Calculated properties

When HfRuNiSi2 (I-4m2) is calculated with PBEsol+SOC, the average DOS within approximately ±0.2 eV of the Fermi level is 0.459 states/eV per atom.
When Ta3W2 (I4/mmm) is calculated with LDA, the average DOS within approximately ±0.2 eV of the Fermi level is 0.874 states/eV per atom.
We ran LAK on MnTe2 (P-3m1) and found that its average DOS within approximately ±0.2 eV of the Fermi level is 0.378 states/eV per atom, its average Fermi velocity is 6.442 10⁵ m/s, its spin polarization P close to the Fermi level is 68.59 % and its largest on-site spin moment is 3.713 μB. As measured, MnTe2 (pyrite, Pa-3) has an ordered moment of 5 μB (for Mn).
We ran TM on 1T-tantalum(IV) sulfide ((0001) plane strained biaxially by -1.2%) and found that its average DOS within approximately ±0.2 eV of the Fermi level is 0.471 states/eV per atom and its average Fermi velocity is 5.507 10⁵ m/s.
When MgZr2Rh (P4mm) is calculated with HSE12s, the average DOS within approximately ±0.2 eV of the Fermi level is 0.408 states/eV per atom and the average Fermi velocity is 4.673 10⁵ m/s.
When PtCuAgSb (F-43m) is calculated with AM05, the average DOS within approximately ±0.2 eV of the Fermi level is 0.312 states/eV per atom and the average Fermi velocity is 6.874 10⁵ m/s.
We ran optPBE-vdW on Ba4LiZn (P4/mmm) and found that its average DOS within approximately ±0.2 eV of the Fermi level is 1.246 states/eV per atom.
We ran LDA on La2PtCu (Amm2) ((100) biaxial strain, ε∥ = -3.6%, ε⊥ = 0) and found that its average DOS within approximately ±0.2 eV of the Fermi level is 0.933 states/eV per atom and its average Fermi velocity is 3.653 10⁵ m/s.
When TaNb2Cr2Mo (Cmmm) ((010) plane strained biaxially by +1.2%) is calculated with AM05, the average DOS within approximately ±0.2 eV of the Fermi level is 0.813 states/eV per atom.
When CuAg (P-3m1) is calculated with r²SCAN+SOC, the average DOS within approximately ±0.2 eV of the Fermi level is 0.281 states/eV per atom.
When PtNiAl2 (I-4m2) is calculated with AM05, the average DOS within approximately ±0.2 eV of the Fermi level is 0.244 states/eV per atom and the average Fermi velocity is 7.603 10⁵ m/s.
We ran PBEsol on Ti3Pt4 (I4/mmm) (+1.6% uniaxial strain along [100], other dimensions held) and found that its average DOS within approximately ±0.2 eV of the Fermi level is 0.791 states/eV per atom, its E(ε) − E(0) is 2.696 meV atom⁻¹ and its uniaxial stress (+ tensile, − compressive) is 3.507 GPa.
We ran r²SCAN+SOC on CaZrBi2 (R-3m) and found that its average DOS within approximately ±0.2 eV of the Fermi level is 0.262 states/eV per atom and its average Fermi velocity is 5.223 10⁵ m/s.
We ran HSE06 on Co2AgAl (P3m1) (uniaxial strain ∥ [1-100]: +2%) and found that its average DOS within approximately ±0.2 eV of the Fermi level is 0.186 states/eV per atom, its spin polarization P close to the Fermi level is 3.48 %, its largest on-site spin moment is 2.351 μB, its E(ε) − E(0) is 2.244 meV atom⁻¹ and its uniaxial stress (+ tensile, − compressive) is 2.699 GPa.
When ZrHfMo (I4mm) (constrained to the ZrNbMo lattice) is calculated with PBEsol, the average DOS within approximately ±0.2 eV of the Fermi level is 1.436 states/eV per atom, the average Fermi velocity is 3.316 10⁵ m/s, the Drude plasma energy ħω_p averaged over directions is 5.506 eV, the ab-plane unscreened plasma frequency is 6.044 eV, the ωp ∥ c is 4.232 eV and the direction-averaged resistivity scaling figure of merit (ρ0λ) is 6.519 10⁻¹⁶ Ω m².
We ran LDA on NbNi2Cu (I4/mmm) and found that its average DOS within approximately ±0.2 eV of the Fermi level is 0.858 states/eV per atom and its average Fermi velocity is 2.010 10⁵ m/s.
We ran LDA on Mg3Sc2Fe (P4/mmm) and found that its average DOS within approximately ±0.2 eV of the Fermi level is 0.469 states/eV per atom.
When Ga3SbN3As (P3m1) is calculated with SCAN+rVV10, the average DOS within approximately ±0.2 eV of the Fermi level is 0.112 states/eV per atom.
When SrMgZnGa2 (I-4m2) is calculated with HSE06, the average DOS within approximately ±0.2 eV of the Fermi level is 0.385 states/eV per atom.
We ran HSE06 on ScNi5Al4 (P4/mmm) and found that its average DOS within approximately ±0.2 eV of the Fermi level is 0.370 states/eV per atom.
We ran r2SCAN on TiZr3Mo2C3 (P3m1) and found that its average DOS within approximately ±0.2 eV of the Fermi level is 0.956 states/eV per atom.
We ran r²SCAN+D3(BJ) on Hf3Pd2Zn (P4mm) and found that its average DOS within approximately ±0.2 eV of the Fermi level is 0.749 states/eV per atom.
We ran r2SCAN on ScHfRuFe (F-43m) and found that its average DOS within approximately ±0.2 eV of the Fermi level is 0.686 states/eV per atom and its average Fermi velocity is 4.479 10⁵ m/s.
When Ta2VRh (P4/mmm) is calculated with optB88-vdW, the average DOS within approximately ±0.2 eV of the Fermi level is 0.847 states/eV per atom and the average Fermi velocity is 3.262 10⁵ m/s.